DFT results

Ti$_{2}$RuSi (I4/mcm) / r²SCAN (remark: the magnetic order is undecided) / maximum local magnetic moment 0.50 Bohr magnetons / net magnetization 0.20 T / Fermi-level spin polarization magnitude 14 % / FM stabilisation energy against the most favourable competing order 2 meV per magnetic atom
BiZnFe11O19 (P63mc) / r²SCAN+U / maximum local magnetic moment 3.97 Bohr magnetons / net magnetization 0.83 T / FM stabilisation energy against the most favourable competing order -177 meV per magnetic atom
Ag$_{3}$B$_{7}$O$_{13}$Cl (F$\bar{4}$3c) / HSE06 / maximum local magnetic moment 0.58 Bohr magnetons / net magnetization 0.00 T / FM stabilisation energy against the most favourable competing order -12 meV per magnetic atom
PdRuMoO6 (Pnnn) / r²SCAN (remark: the magnetic order is undecided) / maximum local magnetic moment 0.90 Bohr magnetons / net magnetization 0.00 T / Fermi-level spin polarization magnitude 0.00 % / FM stabilisation energy against the most favourable competing order -1 meV per magnetic atom
MgPdV2O6 (Amm2) / r²SCAN+U (remark: the magnetic order is undecided) / maximum local magnetic moment 0.74 Bohr magnetons / net magnetization 0.16 T / FM stabilisation energy against the most favourable competing order 0.0 meV per magnetic atom
Ti$_{2}$RuO$_{5}$ (Pmn2$_{1}$) / r²SCAN+U / maximum local magnetic moment 1.02 Bohr magnetons / net magnetization 0.00 T / Fermi-level spin polarization magnitude 0.00 %
SrNbWO$_{6}$ (P4mm) / r²SCAN (remark: the magnetic order is undecided) / maximum local magnetic moment 0.17 Bohr magnetons / net magnetization 0.00 T / Fermi-level spin polarization magnitude 0.00 % / FM stabilisation energy against the most favourable competing order -7 meV per magnetic atom
Cu$_{3}$NiO$_{6}$ (R$\bar{3}$) / r²SCAN+U / maximum local magnetic moment 1.32 Bohr magnetons / net magnetization 0.24 T / Fermi-level spin polarization magnitude 35 % / FM stabilisation energy against the most favourable competing order -43 meV per magnetic atom
MgMn$_{2}$Rh$_{2}$P$_{4}$ (P2$_{1}$/m) / r²SCAN+rVV10 / maximum local magnetic moment 2.89 Bohr magnetons / net magnetization 0.00 T / Fermi-level spin polarization magnitude 0.00 % / FM stabilisation energy against the most favourable competing order -92 meV per magnetic atom
SrBiCoSbO$_{6}$ (Pc) / r²SCAN+U / maximum local magnetic moment 2.62 Bohr magnetons / net magnetization 0.00 T / FM stabilisation energy against the most favourable competing order -6 meV per magnetic atom
CrCoGa$_{4}$ (P4/mmm) / r²SCAN / maximum local magnetic moment 3.09 Bohr magnetons / net magnetization 0.00 T / Fermi-level spin polarization magnitude 0.00 % / FM stabilisation energy against the most favourable competing order -93 meV per magnetic atom
NiVF4 (P-421m) / r²SCAN+U / maximum local magnetic moment 2.26 Bohr magnetons / net magnetization 0.00 T / FM stabilisation energy against the most favourable competing order -20 meV per magnetic atom